Simulation summary

1. low-density a-SiO₂, one He atom: transition-state theory on r2SCAN on r2SCAN+rVV10 geometries (remark: not checked against measurements; the glass is a bond-switching model; may be far too high, as there is hardly a barrier; uncertain by an order of magnitude or more; a real film may be far more permeable; in some cells what the saddle joins is unconfirmed, or the top is approximate, as no saddle converged) log10 of the permeability coefficient in mol/(m·s·Pa) at infinite dilution and 25 °C, median over 5 simulation cells -12.9, log10 of the permeability coefficient in mol/(m·s·Pa) at infinite dilution and 200 °C, median over 5 simulation cells -12.7, log10 of the permeability coefficient in mol/(m·s·Pa) at infinite dilution and 400 °C, median over 5 simulation cells -12.6, log10 of the permeability coefficient in mol/(m·s·Pa) at infinite dilution and 900 °C, median over 5 simulation cells -12.4